Calculated properties

1. α-cristobalite SiO2(101) with 4.9 single silanols per nm², band of the symmetric Si-C stretch of CH3 bonded to Si (mixed with the symmetric Si-O stretch of O bonded to two Si; one mode per cell) at the reacting site before the step O-SiMe3* + HfCl4 → O-HfCl3* + SiMe3Cl (earlier: SiMe3(NMe2) binds at O-H and loses NMe2 as HNMe2), 1.6 nm² cell: rev-vdW-DF2 (remark: such values missed their lab check in r2SCAN+rVV10; less sure, as it couples to atoms that were held) harmonic frequency ω 579 cm^-1
2. β-phase Si3N4 (0001) surface with areal densities of 6.0 NH2/nm² and 6.0 NH/nm², band of the antisymmetric N-H stretch of weakly hydrogen-bonded NH2 bonded to Hf and Si (one mode per cell) at the reacting site before the step N-H* + N-HfCl3* → (N)2HfCl2* + HCl (earlier: HfCl4 binds at N-H and loses Cl as HCl), A_cell = 1.5 nm²: r2SCAN+rVV10 (remark: such values missed their lab check in r2SCAN+rVV10) harmonic frequency ω 3559 cm^-1, harmonic vibrational frequency upon H-to-D isotopic substitution 2623 cm^-1
3. wurtzite GaN in #186, boron-manganese pair (B_Ga–Mn_Ga), charge +2, Cs symmetry, local vibrational mode: the highest of 8 found about its light atoms: RPBE at r2SCAN's lattice harmonic frequency ω 946 cm^-1
4. theta-Al2O3, gallium-hydrogen pair (Ga_Al–H_i), charge +1, C1 symmetry, local vibrational mode: the 3rd highest of 3, a bend or wag of H across its bonds to O and O: PBEsol at r2SCAN's lattice harmonic frequency calculated in the 100-atom host supercell with one k-point 1413 cm^-1